{"formula": "cubic C", "sg": "Fd-3m", "case": "As_C-V_C pair, net spin 2 μB at charge +1 and 1 μB at charge 0", "xc": "HSE06 hybrid DFT", "(+/0) charge transition level above the VBM [eV]": 0.57, "(+/0) charge transition level below the CBM [eV]": 4.73}
{"formula": "amorphous GeS2", "case": "one Xe atom", "xc": "r2SCAN on r2SCAN+rVV10 geometries", "remark": "not checked against measurements; a learned potential made the glass", "energy of solution at the energetically preferred site (w.r.t. the free gas, negative means bound, median of 5 model cells) [eV]": 0.19}
{"formula": "Y-doped Σ3 (111)[1-10] symmetric tilt grain boundary in bcc Mo", "case": "substituting for Mo 1.9 Å from the boundary plane, one solute atom per 0.69 nm²", "xc": "r2SCAN meta-GGA", "remark": "this method missed its lab check", "segregation energy relative to a substitutional site in bulk Mo (negative = favorable segregation) [eV]": -1.33}
{"formula": "an N vacancy near the interface of Si3N4 on the polar faces of Al0.25Ga0.75N", "case": "5.0 Å into the amorphous Si3N4 from interface 1, the metal face, (0001), of Al0.25Ga0.75N against Si3N4, at a site bonded to 3 Si, Fermi level at the VBM of Al0.25Ga0.75N, against N2 molecules", "xc": "r2SCAN meta-GGA", "remark": "one site in one model; includes a wider rearrangement of the stack; its rebonding leaves an atom further out short of a bond; not checked against measurements", "defect formation energy in charge state +3 [eV]": -3.43}